First-principles data

We ran EAM (force field) on cubic Mo<sub>15</sub>W (Pm-3m, no. 221) and found that its polycrystalline P-wave velocity is 6.374 km/s, its isotropic aggregate V<sub>S</sub> is 3.416 km/s and its Debye temperature (elastic) is 454.0 K. When cubic Zn<sub>3</sub>MgSe<sub>4</sub> (P-43m, no. 215) is calculated with PET-OMAD-S (machine-learned potential), the polycrystalline P-wave velocity is 4.300 km/s, the isotropic aggregate V<sub>S</sub> is 2.218 km/s and the Debye temperature (elastic) is 258.9 K. When TaMnPd6 (P4/mmm) is calculated with r²SCAN, the polycrystalline P-wave velocity is 5.012 km/s, the isotropic aggregate V<sub>S</sub> is 2.683 km/s and the Debye temperature (elastic) is 361.2 K. When cubic W<sub>2</sub>Nb (Fd-3m, no. 227) (constrained to the ZrW<sub>2</sub> lattice) is calculated with PET-OMAD-S (machine-learned potential), the polycrystalline P-wave velocity is 4.658 km/s, the isotropic aggregate V<sub>S</sub> is 2.343 km/s and the Debye temperature (elastic) is 297.6 K. When Ir7Ga (Fm-3m) is calculated with GGA-PBEsol, the polycrystalline P-wave velocity is 5.374 km/s, the isotropic aggregate V<sub>S</sub> is 3.020 km/s and the Debye temperature (elastic) is 414.8 K. We ran SevenNet-0 (machine-learned potential) on cubic Ru<sub>2</sub>Ba<sub>2</sub>O<sub>7</sub> (Fd-3m, no. 227) and found that its polycrystalline P-wave velocity is 5.808 km/s, its isotropic aggregate V<sub>S</sub> is 2.936 km/s and its Debye temperature (elastic) is 403.1 K. We ran PET-OMat-S (machine-learned potential) on cubic palladium silicide (Fm-3m, no. 225) and found that its polycrystalline P-wave velocity is 4.894 km/s, its isotropic aggregate V<sub>S</sub> is 2.037 km/s and its Debye temperature (elastic) is 274.3 K. As measured, Pd2Si (P-62m) has a Debye temperature of 337 K (calorimetric, low-temperature specific heat). We ran CHGNet 0.3.0 (machine-learned potential) on FeHfSr₂O₆ (#225) and found that its polycrystalline P-wave velocity is 5.329 km/s, its isotropic aggregate V<sub>S</sub> is 2.716 km/s and its Debye temperature (elastic) is 385.0 K. When tetragonal CdPt<sub>5</sub>Co<sub>4</sub> (P4/mmm, no. 123) is calculated with GGA-PBEsol, the polycrystalline P-wave velocity is 4.730 km/s, the isotropic aggregate V<sub>S</sub> is 2.471 km/s and the Debye temperature (elastic) is 344.3 K. We ran MACE-MPA-0 (machine-learned potential) on cubic BiBaS<sub>3</sub> (Pm-3m, no. 221) and found that its polycrystalline P-wave velocity is 3.828 km/s, its isotropic aggregate V<sub>S</sub> is 1.854 km/s and its Debye temperature (elastic) is 200.9 K. When tetragonal Ni<sub>4</sub>MnPtFe<sub>2</sub> (P4/mmm, no. 123) is calculated with GGA-PBEsol, the polycrystalline P-wave velocity is 5.527 km/s, the isotropic aggregate V<sub>S</sub> is 2.984 km/s and the Debye temperature (elastic) is 439.6 K. We ran SevenNet-l3i5 (machine-learned potential) on cubic Mo<sub>5</sub>Zr<sub>3</sub> (Im-3m, no. 229) and found that its polycrystalline P-wave velocity is 4.996 km/s, its isotropic aggregate V<sub>S</sub> is 1.779 km/s and its Debye temperature (elastic) is 229.7 K. We ran MACE-MPA-0 (machine-learned potential) on cubic Zn<sub>3</sub>CuBa (Pm-3m, no. 221) and found that its polycrystalline P-wave velocity is 3.406 km/s, its isotropic aggregate V<sub>S</sub> is 1.879 km/s and its Debye temperature (elastic) is 219.0 K. When As₂CsMg₃PZn (Pmm2) is calculated with GGA-PBEsol, the polycrystalline P-wave velocity is 3.800 km/s, the isotropic aggregate V<sub>S</sub> is 2.128 km/s and the Debye temperature (elastic) is 242.3 K. When cubic Sc<sub>4</sub>NO<sub>3</sub> (Pm-3m, no. 221) is calculated with SevenNet-l3i5 (machine-learned potential), the polycrystalline P-wave velocity is 8.167 km/s, the isotropic aggregate V<sub>S</sub> is 4.342 km/s and the Debye temperature (elastic) is 644.7 K. We ran r²SCAN on antiperovskite TlY<sub>3</sub>C and found that its polycrystalline P-wave velocity is 5.116 km/s, its isotropic aggregate V<sub>S</sub> is 3.227 km/s and its Debye temperature (elastic) is 368.2 K. When spinel V<sub>2</sub>MgO<sub>4</sub> is calculated with PET-OMat-S (machine-learned potential) (remark: not the ground state), the polycrystalline P-wave velocity is 7.633 km/s, the isotropic aggregate V<sub>S</sub> is 3.680 km/s and the Debye temperature (elastic) is 549.3 K. We ran r²SCAN on orthorhombic Ga<sub>2</sub>Mn<sub>3</sub>Ni<sub>3</sub> (Pmmm, no. 47) (constrained to the Ni<sub>3</sub>Zn<sub>3</sub>Ga<sub>2</sub> lattice) and found that its polycrystalline P-wave velocity is 5.558 km/s, its isotropic aggregate V<sub>S</sub> is 2.933 km/s and its Debye temperature (elastic) is 422.0 K. We ran PET-OMat-S (machine-learned potential) on cubic Co<sub>6</sub>NbTi (Fm-3m, no. 225) and found that its polycrystalline P-wave velocity is 6.227 km/s, its isotropic aggregate V<sub>S</sub> is 3.441 km/s and its Debye temperature (elastic) is 501.7 K. When cubic Co<sub>3</sub>CrTe<sub>4</sub> (P-43m, no. 215) is calculated with MACE-MPA-0 (machine-learned potential), the polycrystalline P-wave velocity is 2.983 km/s, the isotropic aggregate V<sub>S</sub> is 1.736 km/s and the Debye temperature (elastic) is 204.4 K. When WMoIr2Co4 (Amm2) is calculated with GGA-PBEsol, the polycrystalline P-wave velocity is 5.929 km/s, the isotropic aggregate V<sub>S</sub> is 3.262 km/s and the Debye temperature (elastic) is 468.4 K. When orthorhombic PtFe<sub>7</sub> (Pmmm, no. 47) is calculated with r²SCAN, the polycrystalline P-wave velocity is 5.458 km/s, the isotropic aggregate V<sub>S</sub> is 2.791 km/s and the Debye temperature (elastic) is 402.6 K. We ran GGA-PBEsol on Co4Pt5Cu (P4/mmm) and found that its polycrystalline P-wave velocity is 4.964 km/s, its isotropic aggregate V<sub>S</sub> is 2.667 km/s and its Debye temperature (elastic) is 376.8 K. We ran MACE-MPA-0 (machine-learned potential) on cubic SnPtU (F-43m, no. 216) and found that its polycrystalline P-wave velocity is 3.525 km/s, its isotropic aggregate V<sub>S</sub> is 1.770 km/s and its Debye temperature (elastic) is 202.6 K. In the lab, SnPtU (F-43m) shows a Debye temperature of 185 K (MgAgAs type).